Simulation summary

- amorphous Al2O3 with 7.2 OH per nm², reaction O-H* + Mo(NtBu)2(NMe2)2 → O-Mo(NtBu)2(NMe2)* + HNMe2 (Mo(NtBu)2(NMe2)2 = bis(tert-butylimido)bis(dimethylamido)molybdenum) at a full inhibitor layer of (dimethylamino)trimethylsilane (bound by SiMe3(NMe2) + H* → SiC3H9* + C2H7N; 2.7 per nm²), 1.11 nm² cell, gas at 10 Pa: transition-state theory on r²SCAN+rVV10 (remark: not checked against measurements; crowded by its periodic images; one patch of a glass that a learned potential made; the slab has a lower form; with estimated vibrations) log10 of the prefactor of the reaction from the adsorbed state in s⁻¹ (250 °C) 10.2, log10 of the rate constant of the reaction from the adsorbed state in s⁻¹ (250 °C) -17.4